| Compound | Method | Smallest Si-Si interatomic spacing [Å] |
|---|---|---|
| the Σ77 (8-23)[11-2] symmetric tilt grain boundary in diamond-cubic Si | r²SCAN | 2.28 |